compound; space group; functional; total magnetic moment per atom [μ_B/atom]
tetragonal La5Cu2Au3Al15; I4mm; r2SCAN meta-GGA; 0.00
Ba6SnNb4O18; R-3m; r2SCAN meta-GGA; 0.00
tetragonal Sc2OsPb; P4/mmm; r²SCAN+rVV10; 0.00
orthorhombic BaPt; Cmcm; r2SCAN meta-GGA; 0.00
monoclinic Ag2TiTe3; C2/m; r2SCAN meta-GGA; 0.00
monoclinic Cu3MgFe2O8; C2/m; r²SCANh; 0.36
orthorhombic Mg3TcN4; Pmn21; r2SCAN meta-GGA; 0.12
orthorhombic TaGa; Cmmm; r2SCAN meta-GGA; 0.00
Bi2SnTe4; R-3m; rev-vdW-DF2; 0.00
tetragonal Ni6GaSi; P4/mmm; r2SCAN meta-GGA; 0.16
orthorhombic La4As3Se; Cmmm; r2SCAN meta-GGA; 0.00
tetragonal Ca10Bi4O3; I4/mmm; r²SCAN+rVV10; 0.00